Calculated properties

ZrTe, Te-site Cl (Cl<sub>Te</sub>) in a sheet, 1 of 18 replaced by DFT (LDA) => work function φ 3.93 eV
Pd<sub>3</sub>PtNi<sub>6</sub> (Pm) by hybrid DFT (HSE06) (remark: doubtful: it includes the strain energy of another functional's geometry) => E<sub>f</sub> -0.24 eV atom⁻¹
Sr<sub>2</sub>PoS (P4/mmm) by DFT (PBEsol) => isotropic shear modulus μ (Hill approximation) 24.50 GPa, E<sub>VRH</sub> 60.75 GPa, Γ-point frequency of the computational cell's topmost phonon branch 164.1 cm-1, excess enthalpy over a mechanical mixture of Fm-3m SrPo and Fm-3m SrS 147.7 meV/atom, VRH Poisson's ratio 0.240, polycrystalline longitudinal elastic wave velocity v<sub>l</sub> 3.696 km s⁻¹
Sb4SeSTe4 (Pm) by HSE06+D3(BJ) (remark: doubtful: the gap is so narrow that the bands may be inverted) => hole effective mass (harmonic mean over directions) 0.068 m0
GdAlO3 perovskite (Pnma), Cd substituting for Al, 12.5% Cd by DFT (PBEsol) (remark: doubtful: the run may have ended in a false, metastable or unconverged electronic or spin state) => cell spin magnetic moment 57 Bohr magnetons
Cd5HgSe3Te3 (P3m1), neutral Te vacancy (site 3 of 3), 36-atom cell, from the pure elements by DFT (PBEsol) (remark: doubtful: two programs disagree under PBEsol) => defect formation enthalpy ΔH<sub>f</sub> 2.44 eV
Ti<sub>3</sub>TaSn<sub>2</sub> (P-3m1), neutral Sn-on-Ta antisite (Sn<sub>Ta</sub>), 54-atom supercell by optB88-vdW => electronic density of states near the Fermi level (within about 0.4 eV) 0.873 states/eV per atom
K<sub>2</sub>CdN<sub>12</sub> (C2/m), neutral N vacancy (V<sub>N</sub>) (site 4 of 6), 45-atom supercell by hybrid DFT (HSE06) => calculated largest E<sub>g</sub> near the Fermi energy 2.880 eV, calculated HOMO-LUMO gap 1.326 eV, cell spin magnetic moment 1 Bohr magnetons, maximum site-projected spin moment 0.205 Bohr magnetons
BaMgF<sub>4</sub> (Cmc2<sub>1</sub>), Mg-site Cu (Cu<sub>Mg</sub>), 1 of 4 replaced by DFT (PBEsol) => ΔE<sub>sub</sub> 6.23 eV
CaMnF6 (P312), Sr substituting for Ca, 1 in 6 by PBEsol+DMFT => long-time d-shell moment in the paramagnet (maximum over sites) 2.945 Bohr magnetons, maximum short-time (τ = 0) d-shell moment 3.096 Bohr magnetons
SrH<sub>2</sub>PbO<sub>2</sub>Br<sub>2</sub> (Cm) by MACE-MPA-0 (machine-learned potential) => lowest zone-center optical phonon frequency (negative if imaginary) 43.99 cm-1
(100)-oriented Pt<sub>5</sub>Ge<sub>2</sub> surface (C2/c), t<sub>film</sub> = 10.7 Å by DFT (r2SCAN) => electronic density of states near the Fermi level (within about 0.2 eV) 0.439 states/eV per atom
(0001)-oriented Ca<sub>3</sub>InN<sub>3</sub> surface (P6<sub>3</sub>/m), t<sub>film</sub> = 5.0 Å by DFT (r2SCAN) => ionisation energy 4.08 eV
GeSi<sub>6</sub>C (Amm2), Si-site P (P<sub>Si</sub>) (next to 1 C), 1 of 24 replaced by DFT (LDA) (remark: doubtful: it includes the strain energy of another functional's geometry) => ΔE<sub>sub</sub> 0.20 eV
ordered MoAs<sub>0.75</sub>P<sub>0.25</sub> (Pm), As-site Sb (Sb<sub>As</sub>) (site 1 of 3), 1 of 12 replaced by vdW-DF2 (remark: doubtful: it includes the strain energy of another functional's geometry) => ΔE<sub>sub</sub> 1.15 eV
SrGe, film with its surfaces parallel to the (001) planes, ≈10 Å thick, Sr → Ca substitution at the outermost Sr sites by hybrid DFT (HSE06) (remark: doubtful: this k-mesh is coarse for a metal) => work function φ 3.58 eV